First-principles data

Au$_{2}$Ca$_{2}$Sb in Immm, #71
functional: r2SCAN+rVV10
ε$_{1}$ at 633 nm: 3.4
imaginary part of the dielectric constant at a wavelength of 633 nm: 18

CuSi$_{2}$YZn in I$\bar{4}$m2, #119
functional: r2SCAN
ε$_{1}$ at 633 nm: 1.9
imaginary part of the dielectric constant at a wavelength of 633 nm: 18

AlGe$_{2}$Pd$_{8}$ in C2/m, #12
functional: r2SCAN
ε$_{1}$ at 633 nm: -3.7
imaginary part of the dielectric constant at a wavelength of 633 nm: 18

Ag$_{2}$AlZn$_{2}$ in C2/c, #15
functional: r2SCAN
ε$_{1}$ at 633 nm: -2.2
imaginary part of the dielectric constant at a wavelength of 633 nm: 28

Pd$_{4}$Zn$_{5}$Zr in P4/mmm, #123
functional: r2SCAN
ε$_{1}$ at 633 nm: -8.3
imaginary part of the dielectric constant at a wavelength of 633 nm: 10

Au$_{3}$Ba$_{2}$Ga$_{4}$Ge in P$\bar{4}$m2, #115
functional: r2SCAN
ε$_{1}$ at 633 nm: -7.1
imaginary part of the dielectric constant at a wavelength of 633 nm: 18

Al$_{2}$Cu$_{2}$PdPtZr$_{2}$ in P$\bar{4}$m2, #115
functional: r2SCAN
ε$_{1}$ at 633 nm: 0.36
imaginary part of the dielectric constant at a wavelength of 633 nm: 14

Ga$_{2}$NbTi in Amm2, #38
functional: r2SCAN
ε$_{1}$ at 633 nm: 2.8
imaginary part of the dielectric constant at a wavelength of 633 nm: 19